Q: What does r2SCAN+rVV10 give for Au$_2$P$_2$S$_6$ (C2/m, no. 12)?
A: The electric field gradient V$_{zz}$ at Au is 14.1 ×10²¹ V/m², the quadrupole asymmetry parameter for gold is 0.19, the magnitude of the Au quadrupole coupling constant is 186 MHz and the max. NQR freq. (Au) is 93.8 MHz.

Q: What does DFT (r2SCAN) give for ScAuGa$_2$ (Cmcm, no. 63)?
A: The magnitude of the Au quadrupole coupling constant is 121 MHz and the max. NQR freq. (Au) is 63.7 MHz.

Q: What does DFT (r2SCAN) give for Ca4Au5Si2 (P2/m)?
A: The quadrupole asymmetry parameter for silicon is 0.34.

Q: What does DFT (r2SCAN) give for Pd$_2$Cu$_2$AgAu$_2$ (C2/m, no. 12)?
A: The magnitude of the Au quadrupole coupling constant is 76.2 MHz and the max. NQR freq. (Au) is 38.5 MHz.

Task: estimate the DFT (r2SCAN) result for BaSrAuSi$_3$ (Fmmm, no. 69).
Answer: electric field gradient V$_{zz}$ at Au 42.8 ×10²¹ V/m², quadrupole asymmetry parameter for gold 0.03, magnitude of the Au quadrupole coupling constant 566 MHz and max. NQR freq. (Au) 283 MHz

Task: estimate the DFT (r2SCAN) result for Zr$_6$IrZn (R-3, no. 148).
Answer: magnitude of the Ir quadrupole coupling constant 100 MHz and max. NQR freq. (Ir) 50.0 MHz

Q: What does r2SCAN with HSE06 band edges give for an Al substitutional on Ti in Pb$_2$ZrTiO$_6$ (P4mm, no. 99) (in the growth that favours it most) (remark: further charges may be stable)?
A: The defect formation energy ΔH$_D$,q (q = 0, E$_F$ = E$_V$) is 1.59 eV.

Q: What does hybrid DFT (HSE06) give for an O substitutional on As in MgGa$_2$SnAs$_4$ (I-42m, no. 121)?
A: The E(+/−) - E$_{VBM}$ is 0.74 eV and the E$_{CBM}$ - E(+/−) is 0.43 eV.

Task: estimate the HSE06+SOC result for PdO2 (Pnnm).
Answer: undoped electrical conductivity over relaxation time at 600 K 1.5e-05 ×10¹⁸ per Ω m s and undoped electrical conductivity over relaxation time at 900 K 0.0034 ×10¹⁸ per Ω m s

Task: estimate the r2SCAN+rVV10 result for BaAu$_2$GeSe$_2$S$_2$ (C2, no. 5).
Answer: magnitude of the Au quadrupole coupling constant 563 MHz, max. NQR freq. (Au) 282 MHz and quadrupole asymmetry parameter for germanium 0.86

Task: estimate the DFT (r2SCAN) result for a-Ni$_{82}$P$_{18}$ (remark: a learned potential made the glass).
Answer: elastic modulus 118.421 GPa

Q: What does HSE06+SOC give for perovskite CaZrS3 (Pnma)?
A: The intrinsic carrier conc. (T = 900 K) is 4e+14 per cm³.

Task: estimate the r2SCAN+rVV10 with HSE06 band edges result for a Ge substitutional on Mo in molybdenite (MoS$_2$) (P6$_3$/mmc, no. 194).
Answer: E(−/2−) - E$_{VBM}$ 0.86 eV and E$_{CBM}$ - E(−/2−) 0.62 eV

Q: What does r2SCAN+SOC give for Zr$_6$Co$_5$Rh (Cmmm, no. 65)?
A: The MCA constant is 0.0023 MJ/m³ and the magnetocrystalline energy is 0.0006 meV per magnetic atom.

Task: estimate the HSE06+SOC result for Sc4O4Se3 (Amm2).
Answer: intrinsic carrier conc. (T = 600 K) 1.6e+14 per cm³

Q: What does r2SCAN+rVV10 give for a neutral Sc-site vacancy in ScSiSe$_3$ (R-3, no. 148) (Sc-rich)?
A: The unrelaxed defect formation energy is 7.96 eV.